DFT results

CoTeMoO<sub>6</sub> (P2<sub>1</sub>2<sub>1</sub>2)
functional: evGW@r²SCAN
remark: not the ground state
calculated E<sub>g</sub>: 3.97 eV

BaSr<sub>2</sub>CaS<sub>4</sub> (barium strontium calcium sulfide) (Cmmm), (001) biaxial strain, ε = -2%
functional: HSE06 hybrid DFT
calculated E<sub>g</sub>: 3.14 eV

Y<sub>2</sub>Zr<sub>2</sub>S<sub>7</sub> (yttrium zirconium sulfide) (Fd-3m)
functional: HSE06 hybrid DFT
calculated E<sub>g</sub>: 1.68 eV

Li<sub>14</sub>P<sub>2</sub>N<sub>6</sub>O<sub>3</sub> (P-3), (0001) biaxial strain, ε = -2.4%
functional: HSE06@PBE
calculated E<sub>g</sub>: 5.26 eV

TaPtGe (P21/m)
functional: HSE06 hybrid DFT
calculated E<sub>g</sub>: 0.00 eV

cubic potassium manganese chloride
functional: PBEsol+U
calculated E<sub>g</sub>: 3.98 eV

CBrN (Pmmn)
functional: r²SCAN+D3(BJ)
calculated E<sub>g</sub>: 5.36 eV

Ta-Mo compound Ta<sub>6</sub>Mo (I4/mmm)
functional: HSE06 hybrid DFT
calculated E<sub>g</sub>: 0.00 eV

HfTiS<sub>2</sub>Se<sub>2</sub> (P2/m), constrained to the HfZrS<sub>2</sub>Se<sub>2</sub> lattice
functional: HSE06+D3(BJ)
calculated E<sub>g</sub>: 1.04 eV

ordered AuCd<sub>0.5</sub>Zn<sub>0.5</sub> (P4/mmm)
functional: DFT (PBEsol)
calculated E<sub>g</sub>: 0.00 eV

In<sub>6</sub>Al<sub>3</sub>GaP<sub>10</sub> (indium aluminum gallium phosphide) (Pm), (100) in-plane biaxial strain of -4.5%, no out-of-plane cell relaxation
functional: HSE06 hybrid DFT
calculated E<sub>g</sub>: 1.60 eV

Ti2Se3Te (P-6m2), on the lattice of Mo2Se3Te
functional: HSE06+D3(BJ)
calculated E<sub>g</sub>: 0.00 eV